Simulation summary

MgMo2Ni2Rh in I4mm by DFT (PBEsol) (remark: doubtful) → energy of mixing from MgMo2Rh3 and MgMo2Ni3 in the P4/mmm structure 5.043 meV/atom